Simulation summary

When the neutral v(Ge) defect (site 1 of 2) in germanium (Ge) (No. 136) (48-atom cell) is calculated with hybrid DFT (HSE06) (remark: doubtful: the k-mesh, or the interpolation on it, may be too coarse), the net μ_spin per cell is 0.000 μ_B and the largest single-site spin moment (m_max) is 0.000 μ_B.
We ran DFT (r2SCAN) on the neutral v(Ag) defect (site 1 of 4) in Ag₉Zn₂Al (No. 123) (24-atom cell) and found that its mean radial displacement of the defect's first coordination shell (positive outward) is -0.046 Å and its maximum displacement of a host atom from its unrelaxed position is 0.074 Å.
We ran PET-OMat-S (machine-learned potential) on TiCoNi₂Al₂(010) surface (No. 65) (18.6 Å film) and found that its surface energy γ is 1.38 J m⁻².
When KSr₂RuO₅ (No. 71) is calculated with DFT (PBEsol) (remark: not the ground state), the formation enthalpy is -2.01 eV per atom.